Calculated properties

When an antipolar Pbca ZrO$_{2}$ (001) slab in vacuum (6 cation layers) (1 Sr on Zr sites and 1 O vacancy per 53 Å² cell, dopants in the innermost layers, clean surfaces, indices of the 10.1 × 5.3 × 5.1 Å bulk cell) is calculated with r2SCAN+rVV10 (remark: not checked against measurements; the doped film is only metastable; includes a rearrangement of a face), the solution energy (taking up rock-salt SrO and giving off monoclinic ZrO2) is 0.998 eV per Sr and the magnitude of the change on doping in the vacuum-level step is 0.29 eV.